DFT results

Co2Fe7 in P-3m1, trigonal, Au_Fe (next to 4 Co and 4 Fe), 1 in every 28 substituted / optPBE-vdW / near-Fermi-level density of states (DOS, window half-width ≈ 0.4 eV) 0.784 states/eV per atom / spin polarization around the Fermi energy -14.00 % / total spin moment per cell 81.09 μB / largest atomic spin magnetic moment 2.605 μB